Na2CoAlO4 (P2/m, no. 10) by r²SCAN+rVV10 => volume 9.2 Å³ per atom
Rb2CoH5 (Cmcm, no. 63) by DFT-r2SCAN => magnetic moment 0.00 μB per atom